Computed values

Q: What does r2SCAN on r2SCAN+rVV10 geometries give for a surface Ge atom (bonded to 3 Ge, and to Mo of the adsorbate; 0.5 Å below the adsorbate-free surface's top heavy atom) beside the adsorbed product of the step MoO2Cl2 → MoO2Cl* + Cl* on clean (100) surface of germanium with p(2×2) ordering of buckled dimers (surface concentration Γ = 0.78 nm⁻²) (remark: the product may have lower forms)?
A: The ground-state Bader charge of Ge is -0.08 e and the q_Bader(Ge) with the core hole (hole charge included) is -0.40 e.